Crystal & Space group & Case & Theory & Result \\
\hline
Ti$_5$Nb & #47 & - & PBE & longest Ti–neighbour distance in the first coordination sphere 3.070 Å \\
HfZr$_3$Ti$_2$N$_6$ & #8 & ε$_{biax}$ = +1% in the (001) plane & PBEsol & longest Ti–neighbour distance in the first coordination sphere 2.246 Å; out-of-plane strain ε$_⊥$ for the (001) orientation -0.632 % \\